DFT results

CF3 on clean Co(0001), molecularly adsorbed at 1.19 per nm²
functional: vdW-DF2
shortest bond length between an C atom of the adsorbate and an Co atom of the surface: 2.00 Å